With HSE12s, we obtain for the (110) surface of MgZr2Mo (space group P4/mmm) (9.6 Å film) a calculated band gap of 0.0 eV.
With r2SCAN, we obtain for the (100) surface of Pt2GeBi (space group Pbcm) (7.8 Å film) a calculated band gap of 0.0 eV.
Calculations on a (010)-oriented surface of Ag₂AsSe₃ (space group #44) (thickness t = 6.0 Å) with HSE06 yield a calculated band gap of 0.0 eV.
With HSEsol, we obtain for a (11-20)-oriented surface of MnHgTe₂ (space group #166) (thickness t = 7.6 Å) a calculated band gap of 0.0 eV.
With HSE06, we obtain for a (010)-oriented surface of Li₂NbO₃ (space group #12) (thickness t = 4.4 Å) a calculated band gap of 3.6 eV.
Calculations on a (110)-oriented surface of Fe₂PtAu (space group #123) (thickness t = 3.8 Å) with rMS-RPBEl yield a calculated band gap of 0.0 eV.
Calculations on a (11-20)-oriented surface of Zr₂Se (space group #194) (thickness t = 5.2 Å) with HSE06 yield a calculated band gap of 0.0 eV.
Calculations on Zr₈Sn (space group #139) with HSE06 yield a calculated band gap of 0.0 eV.
Calculations on the (10-10) surface of La3Rh2In3 (space group P-62m) (6.6 Å film) with r2SCAN yield a calculated band gap of 0.0 eV.
Calculations on a (110) surface slab of ZrTaC (with a thickness of about 9 Å, orientation given in the ordered crystal's own axes) with HSE06 yield a calculated band gap of 0.0 eV.
Calculations on a (100)-oriented surface of SrYSe₂F (space group #129) (thickness t = 8.1 Å) with HISS yield a calculated band gap of 1.8 eV.
Calculations on NbSn₂Se₂S₄ (space group #12) with r²SCAN-L yield a calculated band gap of 0.0 eV.